Simulation summary

bare W(110), reaction HfCp2Me2 → Hf(C5H5)2Me* + Me* (HfCp2Me2 = bis(cyclopentadienyl)dimethylhafnium) at a full inhibitor layer of butylphosphonic acid (bound by BuPO3H2 → PC4H10O3* + ½ H2; 5.4 per nm²), 1.48 nm² cell, gas at 10 Pa / transition-state theory on r2SCAN+rVV10 (remark: not checked against measurements; a surface atom is drawn up, over an unknown barrier; from a constrained structure, not a true saddle; its electronic state is in doubt; the final products' energy is unknown; the inhibitors move aside, over an unknown barrier; with estimated vibrations) / log10 of the net rate per site in s⁻¹, ignoring competing reactions (150 °C): -134.3 / log10 of the net rate per site in s⁻¹, ignoring competing reactions (250 °C): -109.4 / log10 of the net rate per site in s⁻¹, ignoring competing reactions (350 °C): -92.4
reaction Al(hfac)(CH3)2* → Al(hfac)(CH3)* + CH3* on Al-terminated θ-CuAl2(001), hfac: hexafluoroacetylacetonate / optB88-vdW//rev-vdW-DF2 (remark: this method puts whole depositions too far uphill) / reaction energy (each species adsorbed separately): -0.30 eV